Computed values

With SCAN+rVV10, we obtain for a neutral V_Ru center (next to 2 Ir and 10 Ru) in Ru₅Ir (P6̄2m, no. 189) (36-atom supercell, Ir-rich conditions) (remark: doubtful: it includes the strain energy of another functional's geometry) an energy of formation of 2.8 eV. With HSE06, we obtain for a neutral Pd_Sb center (site 3 of 3) in Sr₂PdPt₃Sb₄ (P4̄m2, no. 115) (30-atom host supercell, chemical potentials taken from the elemental phases) (remark: doubtful: it includes the strain energy of another functional's geometry) an energy of formation of 1.6 eV. Calculations on a neutral V_Mg center (site 2 of 3) in SrMg₅Y₄ (P4/mmm, no. 123) (40-atom host supercell, chemical potentials taken from the elemental phases) with r²SCAN yield an energy of formation of 1.3 eV. Calculations on a neutral V_Se center (next to 1 Cd and 3 Zn) in CdHgZn₆Se₈ (P4̄2m, no. 111) (32-atom host supercell, chemical potentials taken from the elemental phases) with r²SCAN yield an energy of formation of 3.3 eV. With r2SCAN+SOC, we obtain for a neutral Sn-on-Bi antisite in La6SnBi (P4/mmm) (32-atom cell, from the pure elements) (remark: doubtful: it includes the strain energy of another functional's geometry) an energy of formation of 0.1 eV. With LDA, we obtain for a neutral V_Hg center (site 2 of 2) in CdHg₃S₂Te₂ (Amm2, no. 38) (32-atom host supercell, chemical potentials taken from the elemental phases) (remark: doubtful: it includes the strain energy of another functional's geometry) an energy of formation of 1.8 eV. With PBEsol, we obtain for a neutral As-on-Ga antisite (site 1 of 5) in Ga5Al3As8 (P1) (32-atom cell, from the pure elements) an energy of formation of 1.8 eV. Calculations on a neutral V_Si center (next to 6 Ru and 3 Zr) in ZrRuSi (Cc, no. 9) (36-atom host supercell, chemical potentials taken from the elemental phases) with r²SCAN yield an energy of formation of 3.1 eV. With rSCAN, we obtain for a neutral Liᵢ center in BaOsTeO₆ (P312, no. 149) (27-atom host supercell, chemical potentials taken from the elemental phases) (remark: doubtful: it includes the strain energy of another functional's geometry) an energy of formation of -1.8 eV. With r²SCAN, we obtain for a neutral P-on-In antisite (site 2 of 4) in In4Al3P6As (R3m) (42-atom cell, from the pure elements) an energy of formation of 2.7 eV. Calculations on a neutral V_Al center (site 2 of 3) in In₃GaAl₃N₇ (R3m, no. 160) (42-atom host supercell, chemical potentials taken from the elemental phases) with PET-OMat-S (machine-learned potential) yield an energy of formation of 7.8 eV. Calculations on a neutral Baᵢ center in KBaSb (P31m, no. 157) (27-atom host supercell, chemical potentials taken from the elemental phases) with r²SCAN yield an energy of formation of 1.7 eV. With rVV10, we obtain for a neutral Ga_In center in InGa₃Se₄ (Pmm2, no. 25) (32-atom host supercell, chemical potentials taken from the elemental phases) an energy of formation of -0.2 eV. Calculations on a neutral P interstitial in LaMnRuP2 (I-4m2) (25-atom cell, from the pure elements) with optB86b-vdW (remark: doubtful: it includes the strain energy of another functional's geometry) yield an energy of formation of 1.8 eV. With MACE-MPA-0+D3(BJ) (machine-learned potential), we obtain for a neutral Sn_Zn center in ZnSnO₃ (zinc tin trioxide) (Pnc2, no. 30) (40-atom host supercell, chemical potentials taken from the elemental phases) an energy of formation of 0.5 eV. Calculations on a neutral V_Au center in SrAu₂In (P6₃/mmc, no. 194) (32-atom host supercell, chemical potentials taken from the elemental phases) with PBEsol yield an energy of formation of 0.8 eV. With PBEsol, we obtain for a neutral Liᵢ center in Ba₂Zr₃O₈ (C2/m, no. 12) (26-atom host supercell, chemical potentials taken from the elemental phases) an energy of formation of 0.8 eV. Calculations on a neutral O vacancy (site 4 of 7) in MgCd2Zn4O7 (Cm) (42-atom cell, from the pure elements) with PBEsol yield an energy of formation of 3.7 eV. Calculations on a neutral Se-on-Hg antisite (site 3 of 3) in Cd2Hg3ZnSe6 (P3m1) (36-atom cell, from the pure elements) with PBEsol yield an energy of formation of 1.6 eV. Calculations on a neutral V_Al center (8-fold site) in Sc₄MoAl₃ (I4/mmm, no. 139) (32-atom host supercell, chemical potentials taken from the elemental phases) with HSE06 (remark: doubtful: it includes the strain energy of another functional's geometry) yield an energy of formation of 2.5 eV. With r²SCAN, we obtain for a neutral Sb_In center (site 3 of 3) in In₃Al₂AsSb₄ (Imm2, no. 44) (30-atom host supercell, chemical potentials taken from the elemental phases) an energy of formation of 1.9 eV. Calculations on a neutral V_Li center (site 1 of 3) in Li₅Tl₂ (R3̄m, no. 166) (28-atom supercell, Li-rich conditions) with r²SCAN yield an energy of formation of 0.8 eV. Calculations on a neutral Ti_Si center (site 3 of 3) in Ti₄Si₃Ge (P2/m, no. 10) (32-atom host supercell, chemical potentials taken from the elemental phases) with rMS-RPBEl (remark: doubtful: it includes the strain energy of another functional's geometry) yield an energy of formation of 0.7 eV. With PBEsol, we obtain for a neutral Sn_Au center in Zr₆AuSn (Pm3̄, no. 200) (32-atom host supercell, chemical potentials taken from the elemental phases) an energy of formation of 0.0 eV. Calculations on a neutral P-on-As antisite (site 2 of 3) in Ga6PAs5 (P-4m2) (24-atom cell, from the pure elements) with MACE-MPA-0 (machine-learned potential) yield an energy of formation of -0.2 eV. Calculations on a neutral V_Cu center in CuTiZrS₄ (Imma, no. 74) (28-atom host supercell, chemical potentials taken from the elemental phases) with r²SCAN yield an energy of formation of 0.2 eV. Calculations on a neutral V_Na center in Na₂IrF₆ (disodium hexafluoroiridate) (P3̄1m, no. 162) (27-atom host supercell, chemical potentials taken from the elemental phases) with LDA (remark: doubtful: it includes the strain energy of another functional's geometry) yield an energy of formation of 3.8 eV. With PET-MAD-S 1.6 (machine-learned potential), we obtain for a neutral Ag-on-Pd antisite in WPd2Ag (P4/mmm) (32-atom cell, from the pure elements) an energy of formation of 1.0 eV. Calculations on a neutral As_Al center in Ga₃AlAs₄ (Pmm2, no. 25) (32-atom host supercell, chemical potentials taken from the elemental phases) with rVV10 (remark: doubtful: it includes the strain energy of another functional's geometry) yield an energy of formation of 2.4 eV. Calculations on a neutral La_Ca center in CaMg₅La₂ (C2/m, no. 12) (32-atom host supercell, chemical potentials taken from the elemental phases) with MACE-MPA-0 (machine-learned potential) (remark: doubtful: it relaxed to a cell whose proportions differ from the given one's by over 8%) yield an energy of formation of -0.2 eV. With LDA, we obtain for a neutral Cu_W center (site 2 of 3) in W₄IrCuAl₁₀ (P4/mmm, no. 123) (32-atom host supercell, chemical potentials taken from the elemental phases) (remark: doubtful: it includes the strain energy of another functional's geometry) an energy of formation of -0.3 eV. Calculations on a neutral Se_S center (site 4 of 6) in Ti₂Sn₃S₆Se₄ (P3m1, no. 156) (45-atom host supercell, chemical potentials taken from the elemental phases) with r²SCAN (remark: doubtful: it includes the strain energy of another functional's geometry) yield an energy of formation of 0.2 eV.